Computed values

Calculations on rhombohedral Y<sub>2</sub>SnN (R-3m, #166) with r²SCAN yield a width of the hyperbolic region of 0.00 eV and an interband ε<sub>2</sub> averaged over 800–2500 nm of 26.
With r²SCAN, we obtain for orthorhombic Ba<sub>2</sub>MgIn<sub>3</sub> (Fmmm, #69) a width of the hyperbolic region of 0.00 eV and an interband ε<sub>2</sub> averaged over 800–2500 nm of 30.
With r²SCAN, we obtain for rhombohedral Sc<sub>4</sub>NiPd<sub>2</sub> (R-3m, #166) a width of the hyperbolic region of 0.00 eV and an interband ε<sub>2</sub> averaged over 800–2500 nm of 39.
With r2SCAN+rVV10, we obtain for monoclinic Y<sub>3</sub>Te<sub>2</sub>S<sub>2</sub> (C2/m, #12) a width of the hyperbolic region of 0.12 eV and an interband ε<sub>2</sub> averaged over 800–2500 nm of 4.1.